{"formula": "Ga2Te2S3", "sg": "C2/m", "xc": "rev-vdW-DF2", "me* [m0]": 0.33}
{"formula": "UAsTe", "sg": "P4/nmm", "case": "(100)-oriented surface, 6.1 Å thick film", "xc": "PBEsol+SOC", "total magnetic moment per atom [μB/atom]": 0.7}
{"formula": "γ-K2CO3", "case": "V_K^{0} (12-fold site), supercell size: 24 atoms, reference: pure elements", "xc": "PBEsol+D3", "remark": "doubtful: it includes the strain energy of another functional's geometry", "defect formation enthalpy ΔHf [eV]": 4.2}
{"formula": "Ni3Bi2Te2", "sg": "C2/m", "xc": "r2SCAN", "shortest interatomic distance [Å]": 2.557}
{"formula": "Ti2Au2AlTl", "sg": "P-4m2", "xc": "HISS", "Debye temperature ΘD from the average sound velocity [K]": 278.7}
{"formula": "InGaSe2", "sg": "P-6m2", "xc": "HSE06+D3(BJ)", "calculated widest DOS gap near the Fermi level EF [eV]": 1.270, "calculated gap between the highest occupied and lowest unoccupied levels [eV]": 1.270}
{"formula": "TaMoSi", "sg": "Ima2", "case": "(010)-oriented surface, 9.0 Å thick film", "xc": "r2SCAN", "calculated band gap [eV]": 0.0}
{"formula": "Ni3Sn2", "sg": "C2/m", "case": "As_Sn (6-fold site), substituted fraction x = 1/12", "xc": "r2SCAN", "energy of substitution [eV]": 0.2}
{"formula": "In2Ga4Te5Se", "case": "I substituting for Te (site 3 of 5) in a sheet, 1 in 15", "xc": "r²SCAN+D4", "remark": "doubtful", "energy of substitution [eV]": 0.7}
{"formula": "CoNi2Ga6", "sg": "P-3m1", "case": "Fe_Ni, substituted fraction x = 1/8", "xc": "r²SCAN+rVV10", "remark": "doubtful", "total spin magnetic moment of the cell [μB]": 1.625}
{"formula": "TiV2Si6", "sg": "C222", "case": "(001)-oriented surface, 12.8 Å thick film", "xc": "r²SCAN+D3(BJ)-ATM", "surface energy σ [J/m^2]": 2.6}
{"formula": "TiCrIrZn", "sg": "F-43m", "xc": "LDA", "remark": "doubtful: it includes the strain energy of another functional's geometry", "formation energy per atom [eV/atom]": -0.3}
{"formula": "MgPtPdGe", "sg": "F-43m", "case": "(110)-oriented surface, 4.4 Å thick film", "xc": "PBEsol", "density of electronic states g(E) within roughly 0.2 eV on either side of the Fermi level [states/eV per atom]": 0.609}
{"formula": "orthorhombic In2W3O12", "case": "(100)-oriented surface, 13.5 Å thick film", "xc": "AM05", "E_vac − E_CBM [eV]": 4.3}
{"formula": "CdZn2S3", "sg": "R3m", "case": "V_S^{0} (next to 1 Cd and 3 Zn), supercell size: 24 atoms, reference: pure elements", "xc": "r²SCAN+D3(BJ)-ATM", "defect formation enthalpy ΔHf [eV]": 3.9}
{"formula": "InGeTe3", "sg": "P-31m", "case": "sheet, 4 layers thick", "xc": "HSE06+D3(BJ)", "E_vac − E_CBM [eV]": 4.4}
{"formula": "MnAu2Sn6", "sg": "Immm", "case": "(001)-oriented surface, 14.3 Å thick film", "xc": "PBEsol+DMFT", "maximum dynamically screened moment of a d shell in the paramagnetic state [μB]": 2.539, "max. d-shell μ_inst [μB]": 2.910}
{"formula": "InAl2As2Sb", "sg": "I-4m2", "case": "(100) surface, 4.2 Å film", "xc": "HSE03", "ionization energy [eV]": 5.4}
{"formula": "Ir3Co4", "sg": "R3m", "xc": "PBEsol", "total magnetic moment per atom [μB/atom]": 0.9}
{"formula": "Pt7Cu", "sg": "Fm-3m", "case": "Ag_Pt (next to 12 Pt), substituted fraction x = 1/28", "xc": "PBEsol", "density of electronic states g(E) within roughly 0.4 eV on either side of the Fermi level [states/eV per atom]": 1.127}
{"formula": "Zr6FeCo5", "sg": "Cmmm", "case": "(010)-oriented surface, 13.3 Å thick film", "xc": "r2SCAN", "workfunction [eV]": 4.0}
{"formula": "CaCuSn", "sg": "P-62m", "case": "(10-10)-oriented surface, 6.4 Å thick film", "xc": "vdW-DF3-opt2", "remark": "doubtful: it includes the strain energy of another functional's geometry", "surface energy σ [J/m^2]": 1.0}
{"formula": "Ru5CuAl6", "sg": "Immm", "case": "O_i^{0}, supercell size: 24 atoms, reference: pure elements", "xc": "vdW-DF-C09", "remark": "doubtful: it includes the strain energy of another functional's geometry", "defect formation enthalpy ΔHf [eV]": -0.8}
{"formula": "Sr2Pb4O4BrCl3", "sg": "P1", "xc": "r²SCAN+rVV10", "mean bond length at the Br site for 2-fold coordination [Å]": 3.015}
{"formula": "CsK2AsO4", "sg": "I-42m", "case": "(100) surface, 15.9 Å film", "xc": "r²SCAN+D3(BJ)", "E_vac − E_CBM [eV]": 1.7}
{"formula": "WMo2Se2Te4", "sg": "P3m1", "case": "S_Te (site 2 of 4), substituted fraction x = 1/28", "xc": "HSE06", "calculated widest DOS gap near the Fermi level EF [eV]": 0.972, "calculated gap between the highest occupied and lowest unoccupied levels [eV]": 0.972}
{"formula": "La4Ga3Tl", "sg": "Pmm2", "xc": "r2SCAN", "atomic volume [Å³ per atom]": 29}
{"formula": "InGaF6", "sg": "R-3", "xc": "r²SCAN+D3(BJ)-ATM", "atomic volume [Å³ per atom]": 13}
{"formula": "Sn7Ge2Si7", "sg": "P2", "case": "Bi_Sn (site 4 of 5), substituted fraction x = 1/14", "xc": "r2SCAN", "density of electronic states g(E) within roughly 0.4 eV on either side of the Fermi level [states/eV per atom]": 0.176}
{"formula": "Cs2ThI2Br4", "sg": "I4/mmm", "xc": "HSE06", "calculated density [g/cm3]": 4.321, "mean nearest-neighbor separation [Å]": 3.175, "lattice parameter along the a axis [Å]": 8.290, "cell length c [Å]": 11.98, "mean I NN distance [Å]": 3.086, "mean Br NN distance [Å]": 2.822}
{"formula": "Ni2AuSn4", "sg": "R-3m", "xc": "HSE06", "density of electronic states g(E) within roughly 0.2 eV on either side of the Fermi level [states/eV per atom]": 0.288}
{"formula": "KTlCdSnTe4", "sg": "I222", "case": "(010)-oriented surface, 16.8 Å thick film", "xc": "MACE-MPA-0 (machine-learned potential)", "surface energy σ [J/m^2]": 0.1}